Relaxed structures from a DFT study of Y in place of Hf at the 180° domain wall on (010) in polar orthorhombic (Pca21) HfO2

They can include metastable forms and reference structures, such as a clean host or a free molecule. Learned potentials proposed many of the starting structures, and made any amorphous part.

The defect with the wall at one place (Hf71O144Y, charge -1), relaxed in r2SCAN+rVV10:
216
Lattice="5.013 5.2835 0 -5.013 5.2835 0 -0.0003 0.0006 45.7953" pbc="T T T"
O -1.28 1.581 0.006
O 1.262 3.768 0.017
O -1.243 4.157 0.026
O 3.77 4.156 0.026
O -3.788 6.343 0.008
O 1.225 6.343 0.008
O -1.28 6.865 0.006
O 1.262 9.051 0.016
Hf 0.065 2.549 1.226
Hf -2.438 5.381 1.229
Hf 2.575 5.381 1.229
Hf 0.065 7.832 1.226
O 1.771 1.908 2.273
O -0.736 6.025 2.275
O 4.277 6.025 2.275
O 1.771 7.192 2.273
O -0.782 3.41 2.857
O -3.289 4.521 2.857
O 1.724 4.521 2.857
O -0.782 8.694 2.857
Hf -2.501 2.794 3.912
Hf 2.512 2.794 3.912
Hf 0.005 5.136 3.913
Hf 0.005 10.42 3.914
O -1.235 1.453 4.933
O -3.742 6.477 4.933
O 1.272 6.477 4.933
O -1.235 6.737 4.933
O 1.271 3.842 5.28
O -1.235 4.089 5.28
O 3.777 4.089 5.28
O 1.271 9.125 5.279
Hf 0.02 2.483 6.294
Hf -2.486 5.448 6.294
Hf 2.527 5.448 6.294
Hf 0.02 7.766 6.294
O 1.813 1.933 7.299
O -0.693 5.997 7.299
O 4.32 5.997 7.299
O 1.813 7.217 7.299
O -0.694 3.357 7.981
O -3.2 4.574 7.981
O 1.813 4.574 7.981
O -0.694 8.64 7.981
Hf -2.484 2.806 8.991
Hf 2.529 2.806 8.991
Hf 0.022 5.125 8.991
Hf 0.022 10.409 8.991
O -1.23 1.447 10
O -3.736 6.483 10
O 1.277 6.483 10
O -1.229 6.731 10
O 1.273 3.837 10.347
O -1.234 4.094 10.347
O 3.779 4.094 10.347
O 1.273 9.12 10.347
Hf 0.01 2.494 11.372
Hf -2.496 5.436 11.372
Hf 2.517 5.436 11.372
Hf 0.011 7.778 11.371
O 1.733 1.881 12.422
O -0.773 6.05 12.422
O 4.24 6.05 12.422
O 1.733 7.164 12.423
O -0.729 3.383 13.006
O -3.235 4.549 13.007
O 1.778 4.549 13.007
O -0.729 8.667 13.006
Hf -2.431 2.738 14.057
Hf 2.582 2.738 14.057
Hf 0.074 5.192 14.058
Hf 0.075 10.476 14.058
O -1.224 1.517 15.253
O 1.233 3.703 15.273
O -1.273 4.225 15.274
O 3.74 4.225 15.274
O -3.731 6.411 15.258
O 1.282 6.41 15.258
O -1.224 6.801 15.253
O 1.233 8.986 15.273
Hf -0.091 2.739 16.525
Hf -2.599 5.185 16.527
Hf 2.414 5.185 16.527
Hf -0.091 8.023 16.525
O -1.795 3.378 17.539
O -4.302 4.545 17.539
O 0.712 4.544 17.541
O -1.795 8.661 17.538
O 0.799 1.862 18.11
O -1.707 6.061 18.11
O 3.306 6.061 18.11
O 0.8 7.146 18.109
Hf -0.002 0.15 19.209
Hf -0.002 5.434 19.208
Hf -2.509 7.774 19.208
Hf 2.505 7.772 19.208
O 1.225 3.83 20.195
O -1.282 4.095 20.192
O 3.73 4.094 20.191
O 1.225 9.112 20.189
O -1.25 1.441 20.543
O -3.756 6.483 20.539
O 1.257 6.48 20.54
O -1.25 6.726 20.54
Hf -0.015 2.807 21.588
Hf -2.524 5.118 21.588
Hf 2.492 5.116 21.591
Hf -0.014 8.091 21.588
O -1.82 3.34 22.549
O -4.335 4.591 22.539
O 0.689 4.58 22.56
O -1.819 8.622 22.553
O 0.722 7.205 23.243
O 0.713 1.93 23.25
O -1.788 5.994 23.251
O 3.222 5.986 23.258
Hf 0.019 0.16 24.292
Hf 0.011 5.459 24.289
Hf -2.497 7.758 24.29
Hf 2.529 7.752 24.284
O 1.259 3.869 25.249
O -1.247 4.06 25.238
O 3.764 4.054 25.249
O 1.266 9.145 25.174
O -1.227 1.411 25.643
O -3.729 6.514 25.615
O 1.273 6.526 25.635
O -1.233 6.707 25.628
Hf -2.485 5.107 26.643
Hf 0.019 8.115 26.642
Hf 0.01 2.822 26.656
Hf 2.502 5.115 26.653
O -4.266 4.569 27.486
O -1.797 3.347 27.638
O 0.659 4.638 27.589
O -1.776 8.669 27.662
O 0.756 2.028 28.317
O 3.057 6.029 28.337
O -1.833 5.985 28.365
O 0.634 7.28 28.394
Y -0.004 0.135 29.332
Hf 0.003 5.458 29.351
Hf -2.497 7.755 29.379
Hf 2.499 7.752 29.37
O 1.236 3.897 30.33
O 3.712 3.976 30.433
O -1.25 4.058 30.351
O 1.288 9.094 30.443
O 1.238 6.49 30.743
O -1.238 6.659 30.749
O -1.301 1.444 30.791
O -3.717 6.595 30.83
Hf 0.001 2.809 31.71
Hf -2.516 5.11 31.722
Hf 2.499 5.11 31.721
Hf -0.016 8.076 31.73
O 0.694 4.578 32.74
O -1.803 3.362 32.767
O -4.334 4.586 32.751
O -1.816 8.628 32.785
O 0.65 1.955 33.483
O -1.834 5.98 33.462
O 3.169 5.975 33.468
O 0.678 7.221 33.463
Hf -0.029 0.17 34.423
Hf -0.024 5.448 34.421
Hf -2.539 7.748 34.432
Hf 2.49 7.753 34.421
O 1.242 3.859 35.454
O -1.261 4.066 35.458
O 3.75 4.067 35.462
O 1.245 9.137 35.45
O -1.292 1.429 35.835
O -3.799 6.489 35.839
O 1.215 6.491 35.831
O -1.289 6.708 35.831
Hf -0.022 2.805 36.794
Hf -2.529 5.112 36.793
Hf 2.483 5.116 36.794
Hf -0.021 8.088 36.79
O -1.819 3.351 37.829
O -4.324 4.564 37.829
O 0.688 4.565 37.83
O -1.82 8.634 37.828
O 0.663 1.936 38.522
O -1.843 5.981 38.52
O 3.171 5.981 38.521
O 0.665 7.219 38.519
Hf -0.04 0.16 39.492
Hf -0.041 5.445 39.492
Hf -2.547 7.757 39.491
Hf 2.466 7.756 39.492
O 1.23 3.836 40.535
O -1.277 4.081 40.535
O 3.736 4.081 40.536
O 1.23 9.12 40.535
O -1.304 1.45 40.883
O -3.81 6.467 40.883
O 1.203 6.467 40.882
O -1.304 6.734 40.882
Hf -0.024 2.788 41.872
Hf -2.531 5.13 41.874
Hf 2.482 5.13 41.874
Hf -0.024 8.072 41.872
O -1.729 3.414 42.965
O -4.236 4.502 42.965
O 0.777 4.502 42.965
O -1.729 8.698 42.965
O 0.699 1.899 43.536
O -1.808 6.016 43.538
O 3.205 6.015 43.538
O 0.699 7.183 43.535
Hf 2.4 2.541 44.555
Hf -0.103 5.379 44.557
Hf 4.91 5.378 44.557
Hf 2.4 7.824 44.554

The defect with the wall at one place (Hf71O144Y, charge -1), relaxed in r2SCAN+rVV10:
216
Lattice="5.013 5.2835 0 -5.013 5.2835 0 -0.0003 0.0006 45.7953" pbc="T T T"
Hf 0.048 2.544 1.24
Hf -2.458 5.381 1.241
Hf 2.555 5.381 1.241
Hf 0.049 7.828 1.241
O 1.747 1.902 2.254
O -0.76 6.024 2.256
O 4.254 6.023 2.254
O 1.747 7.185 2.256
O -0.85 3.424 2.82
O -3.356 4.502 2.821
O 1.657 4.501 2.82
O -0.849 8.707 2.821
Hf -2.55 2.794 3.922
Hf 2.464 2.792 3.922
Hf -0.043 5.132 3.922
Hf -0.043 10.417 3.922
O -1.269 1.455 4.903
O -3.774 6.471 4.905
O 1.237 6.471 4.906
O -1.269 6.737 4.909
O 1.205 3.84 5.254
O -1.302 4.086 5.253
O 3.711 4.083 5.252
O 1.205 9.125 5.257
Hf -0.03 2.475 6.303
Hf -2.536 5.45 6.305
Hf 2.479 5.448 6.302
Hf -0.03 7.76 6.302
O 1.774 1.944 7.266
O -0.733 5.986 7.274
O 4.29 5.975 7.253
O 1.776 7.226 7.263
O -0.767 3.361 7.957
O -3.267 4.58 7.971
O 1.743 4.572 7.965
O -0.758 8.637 7.964
Hf -2.574 2.813 8.998
Hf 2.452 2.808 9.004
Hf -0.056 5.108 9.003
Hf -0.065 10.405 9.006
O -1.311 1.42 9.888
O -3.809 6.512 9.962
O 1.201 6.507 9.952
O -1.304 6.696 9.962
O 1.188 3.86 10.342
O -1.319 4.039 10.349
O 3.684 4.052 10.329
O 1.182 9.155 10.357
Hf -0.063 2.45 11.355
Hf -2.548 5.451 11.366
Hf 2.441 5.459 11.357
Hf -0.055 7.744 11.37
O 4.224 5.994 12.199
O -0.703 5.928 12.302
O 1.732 1.898 12.375
O 1.754 7.22 12.351
O -0.802 8.538 13.031
O -0.678 3.286 13.107
O -3.102 4.537 13.051
O 1.789 4.581 13.078
Y -0.042 10.43 14.048
Hf -2.543 2.815 14.084
Hf 2.451 2.81 14.093
Hf -0.047 5.109 14.065
O -1.281 6.669 15.043
O 1.205 6.509 15.064
O -3.757 6.591 15.147
O -1.334 1.472 15.156
O 1.193 3.908 15.462
O 3.671 3.971 15.544
O -1.283 4.076 15.456
O 1.256 9.123 15.505
Hf -0.029 2.491 16.444
Hf -2.544 5.457 16.434
Hf 2.47 5.456 16.435
Hf -0.046 7.758 16.423
O 1.772 1.939 17.498
O -0.738 5.988 17.453
O 4.289 5.981 17.463
O 1.759 7.205 17.479
O -0.723 3.345 18.177
O -3.214 4.593 18.181
O 1.79 4.587 18.175
O -0.694 8.611 18.196
Hf -2.535 2.813 19.134
Hf 2.494 2.818 19.145
Hf -0.021 5.118 19.134
Hf -0.016 10.397 19.136
O -1.29 1.429 20.163
O -3.795 6.5 20.175
O 1.216 6.501 20.171
O -1.287 6.708 20.167
O 1.244 3.859 20.544
O -1.26 4.076 20.544
O 1.247 9.138 20.548
O 3.754 4.077 20.552
Hf -0.024 2.479 21.503
Hf -2.529 5.451 21.506
Hf 2.484 5.454 21.506
Hf -0.022 7.762 21.507
O 1.775 1.933 22.541
O -0.732 6.002 22.542
O 4.28 6.003 22.541
O 1.774 7.216 22.541
O -0.709 3.348 23.232
O -3.216 4.586 23.234
O 1.798 4.586 23.233
O -0.708 8.631 23.234
Hf -2.51 2.811 24.205
Hf 2.503 2.81 24.204
Hf -0.004 5.122 24.205
Hf -0.005 10.406 24.204
O -1.275 1.447 25.248
O -3.781 6.486 25.248
O 1.232 6.486 25.248
O -1.275 6.731 25.248
O 1.259 3.833 25.595
O -1.248 4.1 25.595
O 3.765 4.1 25.596
O 1.259 9.117 25.596
Hf -0.02 2.495 26.586
Hf -2.527 5.437 26.586
Hf 2.486 5.437 26.586
Hf -0.021 7.779 26.586
O 1.682 1.867 27.679
O -0.824 6.066 27.679
O 4.189 6.066 27.679
O 1.682 7.15 27.679
O -0.745 3.384 28.248
O -3.252 4.549 28.249
O 1.761 4.548 28.248
O -0.745 8.667 28.248
Hf -2.446 2.743 29.269
Hf 2.567 2.743 29.269
Hf 0.06 5.189 29.269
Hf 0.06 10.472 29.269
O -1.307 1.519 30.529
O 1.237 3.704 30.515
O -1.269 4.227 30.515
O 3.744 4.227 30.515
O -3.813 6.412 30.53
O 1.2 6.412 30.53
O -1.307 6.802 30.529
O 1.237 8.988 30.515
Hf -0.11 2.739 31.736
Hf -2.617 5.191 31.736
Hf 2.396 5.191 31.736
Hf -0.11 8.023 31.736
O -1.815 3.381 32.782
O 3.198 3.381 32.782
O 0.692 4.549 32.782
O 0.692 9.832 32.782
O 0.738 1.878 33.365
O -1.768 6.051 33.366
O 3.245 6.051 33.366
O 0.738 7.162 33.365
Hf -0.049 0.151 34.422
Hf -0.049 5.435 34.422
Hf -2.555 7.778 34.422
Hf 2.458 7.778 34.422
O 1.191 3.834 35.442
O -1.315 4.094 35.442
O 3.698 4.094 35.442
O 1.191 9.118 35.442
O -1.315 1.446 35.789
O -3.821 6.482 35.788
O 1.192 6.482 35.789
O -1.315 6.73 35.788
Hf -0.064 2.805 36.803
Hf -2.571 5.123 36.803
Hf 2.442 5.123 36.803
Hf -0.064 8.088 36.803
O -1.857 3.354 37.808
O 3.156 3.354 37.808
O 0.649 4.574 37.808
O 0.65 9.857 37.808
O 0.65 1.931 38.49
O -1.857 5.997 38.49
O 3.156 5.997 38.49
O 0.65 7.214 38.49
Hf -0.066 0.162 39.5
Hf -0.066 5.446 39.5
Hf -2.572 7.766 39.5
Hf 2.441 7.766 39.5
O 1.185 3.84 40.509
O -1.321 4.088 40.509
O 3.692 4.088 40.509
O 1.185 9.123 40.509
O -1.316 1.451 40.856
O -3.823 6.477 40.856
O 1.19 6.477 40.856
O -1.316 6.734 40.856
Hf -0.055 2.793 41.881
Hf -2.561 5.135 41.882
Hf 2.452 5.135 41.882
Hf -0.055 8.076 41.881
O -1.778 3.405 42.931
O -4.285 4.521 42.931
O 0.728 4.521 42.931
O -1.779 8.689 42.931
O 0.684 1.905 43.517
O -1.822 6.022 43.517
O 3.191 6.022 43.517
O 0.684 7.188 43.517
Hf 2.388 2.548 44.567
Hf -0.118 5.378 44.568
Hf 4.894 5.378 44.568
Hf 2.388 7.832 44.567
O -1.276 1.583 45.783
O 1.178 3.767 45.763
O -1.328 4.16 45.764
O 3.685 4.159 45.764
O -3.783 6.343 45.783
O 1.23 6.343 45.784
O -1.276 6.867 45.784
O 1.178 9.051 45.764

The defect with the wall at one place (Hf71O144Y, charge -1), relaxed in r2SCAN+rVV10:
216
Lattice="5.013 5.2835 0 -5.013 5.2835 0 -0.0003 0.0006 45.7953" pbc="T T T"
O -1.258 1.58 -0.004
O -1.254 4.154 0
O 3.759 4.154 0
O -3.764 6.342 -0.003
O 1.248 6.343 -0.003
O -1.258 6.863 -0.004
Hf 0.081 2.545 1.228
Hf -2.424 5.38 1.23
Hf 2.589 5.38 1.23
Hf 0.081 7.829 1.228
O 1.785 1.905 2.263
O -0.722 6.022 2.264
O 4.291 6.022 2.264
O 1.785 7.189 2.262
O -0.781 3.414 2.84
O -3.288 4.513 2.84
O 1.725 4.513 2.84
O -0.781 8.697 2.84
Hf -2.493 2.791 3.913
Hf 2.52 2.791 3.912
Hf 0.013 5.135 3.913
Hf 0.013 10.418 3.913
O -1.22 1.453 4.92
O -3.726 6.472 4.92
O 1.287 6.473 4.92
O -1.22 6.737 4.92
O 1.274 3.839 5.266
O -1.232 4.087 5.266
O 3.78 4.087 5.266
O 1.274 9.123 5.266
Hf 0.03 2.48 6.294
Hf -2.476 5.446 6.295
Hf 2.537 5.446 6.295
Hf 0.03 7.763 6.295
O 1.824 1.932 7.287
O -0.682 5.993 7.287
O 4.331 5.993 7.287
O 1.824 7.216 7.287
O -0.69 3.357 7.968
O -3.196 4.569 7.968
O 1.816 4.569 7.968
O -0.69 8.64 7.968
Hf -2.478 2.802 8.991
Hf 2.535 2.802 8.991
Hf 0.028 5.124 8.991
Hf 0.028 10.407 8.991
O -1.216 1.446 9.988
O -3.723 6.48 9.987
O 1.29 6.479 9.988
O -1.216 6.73 9.987
O 1.274 3.835 10.334
O -1.233 4.091 10.335
O 3.78 4.091 10.335
O 1.273 9.118 10.334
Hf 0.019 2.492 11.373
Hf -2.488 5.434 11.372
Hf 2.525 5.433 11.373
Hf 0.018 7.776 11.373
O 1.748 1.883 12.407
O -0.76 6.043 12.409
O 4.253 6.043 12.409
O 1.747 7.165 12.409
O -0.727 3.381 12.997
O -3.235 4.542 12.993
O 1.778 4.543 12.996
O -0.729 8.664 12.996
Hf -2.428 2.734 14.059
Hf 2.582 2.735 14.061
Hf 0.078 5.193 14.059
Hf 0.077 10.473 14.059
O -1.195 1.522 15.238
O -3.699 6.407 15.224
O 1.314 6.404 15.231
O -1.194 6.807 15.236
O 1.225 3.702 15.269
O -1.282 4.229 15.263
O 3.729 4.228 15.263
O 1.226 8.983 15.261
Hf -0.094 2.746 16.531
Hf -2.6 5.188 16.528
Hf 2.413 5.184 16.533
Hf -0.092 8.032 16.531
O -1.797 3.383 17.527
O 0.713 4.545 17.539
O -4.312 4.559 17.511
O -1.793 8.665 17.531
O 0.814 1.86 18.095
O -1.69 6.07 18.1
O 3.323 6.063 18.104
O 0.823 7.136 18.089
Hf 0.016 0.148 19.213
Hf 0.007 5.447 19.213
Hf -2.501 7.776 19.213
Hf 2.525 7.769 19.206
O 1.243 9.121 20.114
O 1.24 3.848 20.191
O -1.266 4.088 20.179
O 3.745 4.083 20.19
O -3.739 6.499 20.522
O 1.263 6.512 20.546
O -1.243 6.727 20.541
O -1.237 1.431 20.553
Hf -0.007 2.822 21.592
Hf -2.501 5.118 21.58
Hf 2.488 5.122 21.588
Hf 0.003 8.116 21.577
O -4.274 4.572 22.422
O 0.654 4.638 22.527
O -1.804 3.355 22.576
O -1.781 8.676 22.599
O 0.76 2.024 23.239
O -1.831 5.994 23.291
O 3.062 6.041 23.26
O 0.635 7.278 23.32
Y -0.009 0.138 24.267
Hf -0.003 5.46 24.285
Hf -2.502 7.76 24.313
Hf 2.493 7.757 24.303
O 1.229 3.898 25.262
O -1.257 4.062 25.284
O 3.706 3.98 25.367
O 1.282 9.095 25.375
O -1.307 1.447 25.723
O 1.233 6.491 25.673
O -1.243 6.663 25.68
O -3.722 6.598 25.762
Hf -0.004 2.811 26.644
Hf -2.521 5.113 26.656
Hf 2.493 5.112 26.656
Hf -0.022 8.078 26.665
O -1.809 3.363 27.698
O -4.34 4.588 27.681
O 0.688 4.581 27.672
O -1.823 8.629 27.717
O 0.647 1.958 28.416
O -1.838 5.981 28.395
O 3.167 5.976 28.4
O 0.675 7.224 28.396
Hf -0.031 0.172 29.357
Hf -0.025 5.451 29.355
Hf -2.541 7.75 29.366
Hf 2.489 7.755 29.355
O 1.24 3.863 30.384
O -1.263 4.066 30.387
O 3.749 4.066 30.392
O 1.243 9.141 30.379
O -1.292 1.428 30.768
O -3.799 6.494 30.772
O 1.215 6.496 30.764
O -1.289 6.707 30.764
Hf -0.024 2.808 31.727
Hf -2.53 5.113 31.726
Hf 2.482 5.116 31.726
Hf -0.023 8.091 31.723
O -1.83 3.345 32.752
O -4.336 4.572 32.752
O 0.676 4.574 32.752
O -1.831 8.628 32.751
O 0.661 1.942 33.458
O -1.845 5.978 33.457
O 3.169 5.978 33.458
O 0.662 7.225 33.456
Hf -0.03 0.167 34.427
Hf -0.031 5.452 34.427
Hf -2.537 7.752 34.427
Hf 2.476 7.752 34.427
O 1.234 3.855 35.445
O -1.272 4.064 35.445
O 3.74 4.065 35.445
O 1.234 9.139 35.445
O -1.291 1.426 35.823
O -3.797 6.493 35.823
O 1.216 6.494 35.823
O -1.291 6.71 35.823
Hf -0.026 2.805 36.794
Hf -2.533 5.114 36.795
Hf 2.48 5.114 36.794
Hf -0.027 8.089 36.794
O -1.826 3.35 37.816
O -4.332 4.57 37.816
O 0.68 4.57 37.816
O -1.826 8.633 37.816
O 0.666 1.936 38.51
O -1.84 5.984 38.51
O 3.173 5.983 38.51
O 0.666 7.22 38.51
Hf -0.037 0.162 39.493
Hf -0.037 5.446 39.493
Hf -2.544 7.758 39.493
Hf 2.469 7.758 39.493
O 1.228 3.839 40.522
O -1.279 4.081 40.522
O 3.734 4.081 40.522
O 1.228 9.122 40.522
O -1.293 1.449 40.871
O -3.8 6.471 40.871
O 1.213 6.471 40.871
O -1.293 6.732 40.871
Hf -0.019 2.789 41.873
Hf -2.526 5.131 41.874
Hf 2.487 5.131 41.874
Hf -0.019 8.073 41.873
O -1.731 3.41 42.948
O -4.238 4.509 42.949
O 0.775 4.509 42.949
O -1.731 8.694 42.948
O 0.712 1.902 43.526
O -1.794 6.016 43.527
O 3.218 6.016 43.527
O 0.712 7.186 43.526
Hf -0.089 0.095 44.559
Hf -0.089 5.378 44.559
Hf -2.597 7.826 44.557
Hf 2.416 7.826 44.557
O 1.251 3.769 45.79
O 1.251 9.052 45.79

The defect with the wall at one place (Hf71O144Y, charge -1), relaxed in r2SCAN+rVV10:
216
Lattice="5.013 5.2835 0 -5.013 5.2835 0 -0.0003 0.0006 45.7953" pbc="T T T"
O -1.264 1.593 0.035
O -1.265 6.876 0.035
O 1.294 3.699 0.156
O 1.294 8.983 0.156
Hf -2.437 5.273 1.197
Hf 2.576 5.273 1.197
Hf 0.16 2.401 1.284
Hf 0.16 7.684 1.284
O -0.672 5.839 2.228
O 4.341 5.839 2.228
O -3.193 7.006 2.299
O 1.82 7.006 2.299
O -0.746 3.257 2.854
O -3.234 4.362 2.853
O 1.779 4.362 2.853
O -0.746 8.541 2.854
Hf -2.457 2.659 3.935
Hf 0.054 4.993 3.9
Hf -2.457 7.943 3.935
Hf 0.054 10.277 3.9
O -1.18 1.301 4.909
O -3.69 6.332 4.923
O 1.323 6.332 4.923
O -1.18 6.585 4.909
O 1.31 3.703 5.277
O -1.192 3.936 5.266
O 1.31 8.986 5.277
O -1.192 9.219 5.266
Hf 0.072 2.326 6.29
Hf -2.435 5.302 6.291
Hf 2.578 5.301 6.291
Hf 0.072 7.609 6.29
O -0.628 5.837 7.273
O 4.385 5.837 7.273
O -3.133 7.076 7.273
O 1.88 7.076 7.274
O -0.637 3.202 7.969
O -3.142 4.425 7.971
O 1.871 4.425 7.971
O -0.638 8.485 7.969
Hf -2.437 2.657 8.987
Hf 0.068 4.965 8.984
Hf -2.437 7.941 8.987
Hf 0.068 10.248 8.985
O -1.173 1.275 9.956
O -3.68 6.344 9.956
O 1.334 6.343 9.956
O -1.173 6.558 9.956
O 1.317 3.705 10.335
O -1.188 3.913 10.336
O 1.316 8.988 10.335
O -1.189 9.196 10.336
Hf 0.077 2.315 11.347
Hf -2.431 5.298 11.348
Hf 2.581 5.297 11.348
Hf 0.077 7.598 11.346
O -0.619 5.826 12.322
O 4.393 5.827 12.322
O -3.125 7.068 12.32
O 1.887 7.067 12.322
O -0.627 3.19 13.022
O -3.13 4.414 13.018
O 1.882 4.415 13.02
O -0.63 8.474 13.019
Hf -2.423 2.639 14.046
Hf 0.079 4.955 14.043
Hf -2.424 7.925 14.045
Hf 0.079 10.236 14.04
O -1.158 1.272 15.029
O -3.669 6.324 15.004
O 1.346 6.321 15.011
O -1.156 6.559 15.025
O 1.32 3.679 15.369
O -1.18 3.916 15.39
O 1.317 8.958 15.361
O -1.18 9.199 15.388
Hf 0.087 2.321 16.435
Hf -2.436 5.288 16.395
Hf 2.578 5.28 16.399
Hf 0.081 7.61 16.435
O -0.7 5.854 17.44
O 4.312 5.855 17.442
O -3.172 7.005 17.409
O 1.83 6.991 17.421
O -3.184 4.314 17.973
O 1.831 4.321 18.003
O -0.645 3.16 18.087
O -0.664 8.439 18.081
Hf 0.178 4.987 19.039
Hf 0.183 10.264 19.043
Hf -2.419 2.597 19.138
Hf -2.43 7.892 19.16
O -3.617 6.287 20.021
O 1.368 6.285 20.066
O -1.291 4.25 20.271
O 3.718 4.239 20.27
O 1.252 8.863 20.319
O 1.249 3.612 20.398
O -1.23 1.572 20.523
O -1.248 6.882 20.562
Hf -2.545 5.314 21.55
Hf 2.444 5.289 21.546
Hf -0.21 2.927 21.706
Hf -0.168 8.237 21.7
O -4.337 4.79 22.373
O 0.629 4.831 22.534
O -1.847 3.631 22.698
O 3.216 3.656 22.732
O 0.791 2.136 23.209
O 3.105 6.315 23.164
O -1.814 6.229 23.256
O 0.651 7.418 23.334
Y -0.074 0.263 24.242
Hf -0.06 5.591 24.282
Hf 2.451 7.906 24.348
Hf 2.465 2.623 24.356
O 1.168 4.029 25.28
O -1.309 4.218 25.324
O 3.655 4.138 25.41
O 1.222 9.24 25.391
O -1.354 1.584 25.73
O 1.184 6.622 25.681
O -1.293 6.811 25.7
O 1.232 1.445 25.767
Hf -0.056 2.946 26.666
Hf -2.579 5.258 26.675
Hf 2.438 5.252 26.679
Hf -0.072 8.219 26.686
O -1.862 3.493 27.713
O 3.142 3.478 27.739
O -4.383 4.719 27.706
O 0.641 4.709 27.693
O 0.603 2.087 28.43
O -1.882 6.112 28.412
O 3.125 6.109 28.415
O 0.632 7.352 28.409
Hf -0.074 0.303 29.376
Hf 2.429 2.595 29.383
Hf -0.07 5.581 29.372
Hf 2.445 7.885 29.369
O 1.197 3.991 30.396
O -1.305 4.192 30.398
O 3.707 4.193 30.405
O 1.2 9.269 30.392
O 1.172 1.338 30.788
O -1.335 1.554 30.782
O 1.173 6.624 30.778
O -1.331 6.832 30.779
Hf -0.064 2.933 31.738
Hf -2.571 5.237 31.735
Hf 2.441 5.242 31.735
Hf -0.063 8.217 31.734
O -1.872 3.468 32.759
O 3.139 3.467 32.758
O -4.376 4.696 32.759
O 0.635 4.698 32.759
O 0.621 2.065 33.468
O -1.883 6.098 33.466
O 3.131 6.098 33.467
O 0.623 7.348 33.465
Hf -0.065 0.289 34.434
Hf 2.442 2.588 34.432
Hf -0.066 5.573 34.435
Hf 2.442 7.871 34.433
O 1.201 3.976 35.446
O -1.305 4.18 35.446
O 3.709 4.18 35.446
O 1.201 9.259 35.446
O 1.184 1.329 35.828
O -1.323 1.542 35.828
O 1.184 6.613 35.828
O -1.323 6.826 35.828
Hf -0.057 2.922 36.795
Hf -2.564 5.229 36.793
Hf 2.449 5.229 36.793
Hf -0.057 8.206 36.795
O -1.86 3.462 37.811
O 3.153 3.462 37.811
O -4.364 4.685 37.813
O 0.648 4.685 37.812
O 0.637 2.051 38.509
O -1.871 6.093 38.509
O 3.142 6.093 38.509
O 0.637 7.334 38.509
Hf -0.062 0.278 39.49
Hf 2.445 2.585 39.489
Hf -0.062 5.561 39.49
Hf 2.445 7.868 39.489
O 1.204 3.951 40.515
O -1.299 4.184 40.505
O 3.714 4.184 40.505
O 1.204 9.235 40.515
O 1.189 1.302 40.873
O -1.314 1.555 40.859
O 1.189 6.585 40.873
O -1.314 6.838 40.859
Hf -2.546 5.228 41.845
Hf 2.467 5.228 41.845
Hf -0.044 2.894 41.879
Hf -0.044 8.177 41.879
O -1.767 3.527 42.93
O 3.246 3.527 42.93
O -4.255 4.629 42.928
O 0.758 4.629 42.928
O -1.812 6.164 43.483
O 3.201 6.164 43.483
O 0.68 2.048 43.554
O 0.68 7.332 43.554
Hf -0.152 0.203 44.495
Hf -0.152 5.486 44.495
Hf 2.446 2.613 44.583
Hf 2.446 7.897 44.583
O -1.28 4.186 45.628
O 3.733 4.186 45.629
O -3.742 6.292 45.746
O 1.271 6.292 45.746
